compound & system & method & remark & shortest Mo–Mo bond [angstrom] & length of the longest molybdenum–molybdenum bond [angstrom] & r(Mo_surf–Cl_ads) [angstrom] \\
\hline
clean Mo(110) surface & surface Mo atom (bonded to 10 Mo, and to Cl of the adsorbate; 0.1 Å above the adsorbate-free surface's top heavy atom; one of 3 alike) beside intact adsorbed SiHCl3, adsorbed at an areal density of 0.89/nm² & r2SCAN+rVV10 & at best metastable, as a reacted form is lower & 2.68 & 3.18 & 2.77 \\